Computed values

r²SCAN predicts that an O atom (bonded to 2 In and 1 Ga; 3.20 Å from the defect) at an O vacancy (charge 0; the missing O was bonded to 2 In and 1 Zn; nearest metals Zn at 1.6 Å, In at 1.9 Å, In at 2.5 Å, Ga at 3.0 Å and Ga at 3.5 Å) in low-density amorphous InGaZnO4 (4.75 g/cm³) (remark: such values missed their lab check; a learned potential made the glass) has a quadrupole coupling C_Q of ¹⁷O of 5.39 MHz and a field-gradient asymmetry η of 0.33.